First-principles data

With DFT (r2SCAN), we obtain for Hf3Hg (R3m, #160) a formation enthalpy of -0.05 eV per atom.
Calculations on CuCrF6 (R-3, #148) with DFT (r2SCAN) yield a maximum on-site magnetic moment of 2.04 μ_B, a μ_0M_s of 0.13 T and a ferromagnetic stabilization energy relative to the lowest competing magnetic order of -89 meV per magnetic atom.
With DFT (r2SCAN), we obtain for Ba4Pa2O9 (C2, #5) (spin-restricted) a V/N of 18.3 A^3/atom.
With r²SCAN+U, we obtain for Li5Ni2SbO8 (C2/m, #12) a ρ of 4.73 g/cm³ and an E_compound − E_competing phases of 28 meV per atom.
With DFT (r2SCAN), we obtain for BaCaTi2O6 (Fm-3m, #225) a ρ of 5.06 g/cm³, an E_compound − E_competing phases of 57 meV per atom and an energy of cohesion of 6.42 eV per atom.
With DFT (r2SCAN), we obtain for LaNi5H6 (P3m1, #156) a ρ of 7.04 g/cm³, an E_compound − E_competing phases of 110 meV per atom, an energy of cohesion of 3.67 eV per atom and a total DOS at the Fermi energy of 0.37 per eV per atom. In the lab, LaNi5H6 (phase not stated) shows a density of 6.43 g/cm³.
With r²SCAN+rVV10, we obtain for CaFeGe (P4/nmm, #129) a maximum on-site magnetic moment of 2.85 μ_B, a μ_0M_s of 0.00 T, a magnitude of the spin polarization at the Fermi level of 0.0 % and a ferromagnetic stabilization energy relative to the lowest competing magnetic order of -163 meV per magnetic atom.
Calculations on RbMnI3 (I4/mcm, #140) with DFT (r2SCAN) yield a maximum on-site magnetic moment of 4.51 μ_B, a μ_0M_s of 0.00 T and a ferromagnetic stabilization energy relative to the lowest competing magnetic order of -43.2 meV per magnetic atom.
Calculations on Ca(OH)2·2H2O (Cm, #8) with r²SCAN+rVV10 yield a net magnetic moment μ of 0.00 μB per atom.
With r²SCAN+U, we obtain for LiCoP2O7 (C2, #5) a maximum on-site magnetic moment of 3.07 μ_B, a μ_0M_s of 0.00 T and a ferromagnetic stabilization energy relative to the lowest competing magnetic order of -27 meV per magnetic atom.
With HSEsol, we obtain for CsCu2As (Fd-3m, #227) a computed smallest direct gap of 2.23 eV, a ρ of 4.06 g/cm³ and an E_compound − E_competing phases of 168 meV per atom.
Calculations on Ca4FeO5 (C2/m, #12) (element: Fe) with PBEsol+U+V yield an average U value from linear response theory of 6.58 eV, an average metal–ligand intersite Hubbard V from linear response of 0.71 eV and a d character of the VBM (PBEsol+U+V) of 18 %.
With DFT (r2SCAN), we obtain for Ru5Si3 (Pbam, #55) a computed band-gap energy of 0.00 eV.
Calculations on B9P11 (Pm) with r²SCAN+rVV10 yield a V/N of 13.2 A^3/atom.
With r²SCAN+rVV10, we obtain for Gd(OH)S·H2O (Cm, #8) a formation enthalpy of -1.72 eV per atom.
With r²SCAN+rVV10, we obtain for AgHg2AlSe4 (I-42m, #121) a computed band-gap energy of 0.43 eV.